DFT results

formula & space group & case & method & remark & result \\
\hline
CsRbHf4Zr4N10 & Pmc21 & - & r2SCAN+rVV10 & with most of the surface rearranged & fractional area of the dominant set of symmetry-equivalent faces on the Wulff polyhedron 76 %; average surface energy γ_avg of the Wulff particle 0.74 J m⁻² \\
V2W2O11 (vanadium tungsten oxide) & C2/m & - & r²SCAN & - & fractional area of the dominant set of symmetry-equivalent faces on the Wulff polyhedron 48 %; degree of sphericity of the equilibrium crystal habit 0.71 \\
TlIn2GaO5 (thallium indium gallium oxide) & P63/mmc & - & r²SCAN & - & fractional area of the dominant set of symmetry-equivalent faces on the Wulff polyhedron 99 %; degree of elongation of the equilibrium particle shape 1 \\
TiSc4RbB8O2 & R-3m & - & r2SCAN+rVV10 & - & fractional area of the dominant set of symmetry-equivalent faces on the Wulff polyhedron 77 %; degree of elongation of the equilibrium particle shape 1; degree of sphericity of the equilibrium crystal habit 0.53; ΔEf (5 nm particle) -1.313 eV atom⁻¹ \\
Mg2CdTe3 (magnesium cadmium telluride) & Cc & - & r2SCAN+rVV10 & - & fractional area of the dominant set of symmetry-equivalent faces on the Wulff polyhedron 33 %; degree of sphericity of the equilibrium crystal habit 0.90 \\
La4ThO5Te3 & P4/nmm & - & r²SCAN & - & fractional area of the dominant set of symmetry-equivalent faces on the Wulff polyhedron 86 %; flatness of the equilibrium crystal habit 12.60; degree of elongation of the equilibrium particle shape 1 \\
SbP8 & C2/m & - & r2SCAN+rVV10 & - & fractional area of the dominant set of symmetry-equivalent faces on the Wulff polyhedron 26 %; flatness of the equilibrium crystal habit 2.06; degree of elongation of the equilibrium particle shape 1.76; ΔEf (5 nm particle) 0.114 eV atom⁻¹ \\
In3Se4 & R-3m & face: (2 0 5) & r2SCAN+rVV10 & - & fractional area of the dominant set of symmetry-equivalent faces on the Wulff polyhedron 61 %; degree of elongation of the equilibrium particle shape 1 \\
Zr2Sc4YCsN8 & R-3m & - & r²SCAN & - & fractional area of the dominant set of symmetry-equivalent faces on the Wulff polyhedron 84 %; degree of elongation of the equilibrium particle shape 1; degree of sphericity of the equilibrium crystal habit 0.43 \\
Nd4Bi3Te (neodymium bismuth telluride) & I4/mmm & - & r2SCAN+rVV10 & 100% if the elements aren't told apart & fractional area of the dominant set of symmetry-equivalent faces on the Wulff polyhedron 67 % \\
Na3Cu26 & P21/m & - & r2SCAN+rVV10 & - & fractional area of the dominant set of symmetry-equivalent faces on the Wulff polyhedron 67 %; average surface energy γ_avg of the Wulff particle 0.76 J m⁻² \\
BaSe3S4 & P3 & - & r2SCAN+rVV10 & - & fractional area of the dominant set of symmetry-equivalent faces on the Wulff polyhedron 80 %; ΔEf (5 nm particle) -0.525 eV atom⁻¹ \\
Hf5O9S & Pca21 & - & r²SCAN & - & fractional area of the dominant set of symmetry-equivalent faces on the Wulff polyhedron 51 %; average surface energy γ_avg of the Wulff particle 0.95 J m⁻² \\
Sc4C2SI & R-3m & - & r²SCAN & - & fractional area of the dominant set of symmetry-equivalent faces on the Wulff polyhedron 72 %; degree of elongation of the equilibrium particle shape 1; degree of sphericity of the equilibrium crystal habit 0.55; ΔEf (5 nm particle) -1.154 eV atom⁻¹ \\
Ge7Nb3N12 & P63/mcm & - & r²SCAN & - & fractional area of the dominant set of symmetry-equivalent faces on the Wulff polyhedron 87 %; degree of elongation of the equilibrium particle shape 1 \\
Ba3B12Se2 & I4/mmm & - & r²SCAN & - & fractional area of the dominant set of symmetry-equivalent faces on the Wulff polyhedron 87 %; flatness of the equilibrium crystal habit 14.26; degree of elongation of the equilibrium particle shape 1; degree of sphericity of the equilibrium crystal habit 0.37 \\
Pd-Bi compound Pd5Bi & C2/m & - & r²SCAN & 65% if the elements aren't told apart & fractional area of the dominant set of symmetry-equivalent faces on the Wulff polyhedron 31 % \\
Ba4N2I & R-3m & - & r2SCAN+rVV10 & - & fractional area of the dominant set of symmetry-equivalent faces on the Wulff polyhedron 56 %; ΔEf (5 nm particle) -0.922 eV atom⁻¹ \\
Cs3Ba2Ca8Ge4As2 & I4/mmm & - & r2SCAN+rVV10 & - & fractional area of the dominant set of symmetry-equivalent faces on the Wulff polyhedron 75 %; degree of elongation of the equilibrium particle shape 1 \\
Zr4Sc21KAs20Te10 & C2/m & - & r²SCAN & - & fractional area of the dominant set of symmetry-equivalent faces on the Wulff polyhedron 81 %; flatness of the equilibrium crystal habit 7.43; degree of elongation of the equilibrium particle shape 1.36; degree of sphericity of the equilibrium crystal habit 0.46 \\
Hf3BN2 & Immm & - & r²SCAN & 96% if the elements aren't told apart & fractional area of the dominant set of symmetry-equivalent faces on the Wulff polyhedron 62 % \\
titanium dioxide & Fmm2 & - & r²SCAN & - & fractional area of the dominant set of symmetry-equivalent faces on the Wulff polyhedron 51 % \\
CdSnAs2 & P2/m & - & r2SCAN+rVV10 & - & fractional area of the dominant set of symmetry-equivalent faces on the Wulff polyhedron 44 % \\
CsY3Zr5N9 & P3m1 & - & r2SCAN+rVV10 & - & fractional area of the dominant set of symmetry-equivalent faces on the Wulff polyhedron 74 %; ΔEf (5 nm particle) -1.731 eV atom⁻¹; degree of sphericity of the equilibrium crystal habit 0.57 \\
LiV6O7 & C2/m & - & r²SCAN & 91% if the elements aren't told apart & fractional area of the dominant set of symmetry-equivalent faces on the Wulff polyhedron 65 % \\
V13Cs3O28F12 & I-43m & face: (1 1 0) & r²SCAN & - & fractional area of the dominant set of symmetry-equivalent faces on the Wulff polyhedron 89 %; flatness of the equilibrium crystal habit 1; degree of elongation of the equilibrium particle shape 1; ΔEf (5 nm particle) -2.650 eV atom⁻¹; {110} Wulff area fraction 0.0 % \\
Sr3LaSbTe3 & P4/mmm & - & r2SCAN+rVV10 & - & fractional area of the dominant set of symmetry-equivalent faces on the Wulff polyhedron 68 %; flatness of the equilibrium crystal habit 1 \\
Al10MgNa2O16F2 & P3m1 & - & r²SCAN & - & fractional area of the dominant set of symmetry-equivalent faces on the Wulff polyhedron 66 %; degree of elongation of the equilibrium particle shape 1 \\
Ti29N31 & P4/mmm & - & r²SCAN & - & fractional area of the dominant set of symmetry-equivalent faces on the Wulff polyhedron 58 %; degree of elongation of the equilibrium particle shape 1; degree of sphericity of the equilibrium crystal habit 0.71; ΔEf (5 nm particle) -1.774 eV atom⁻¹ \\
Ni-Zn-Pb-Bi compound Ni10Zn8PbBi2 & I4/mmm & - & r²SCAN & - & fractional area of the dominant set of symmetry-equivalent faces on the Wulff polyhedron 67 %; degree of elongation of the equilibrium particle shape 1 \\
Ta2Hf3ScPbSb3S18 & P321 & - & r²SCAN & - & fractional area of the dominant set of symmetry-equivalent faces on the Wulff polyhedron 73 %; flatness of the equilibrium crystal habit 5.64; degree of elongation of the equilibrium particle shape 1; ΔEf (5 nm particle) -1.095 eV atom⁻¹ \\
Co-Fe-Tl compound Co2FeTl & Cmcm & - & r²SCAN & 58% if the elements aren't told apart & fractional area of the dominant set of symmetry-equivalent faces on the Wulff polyhedron 41 % \\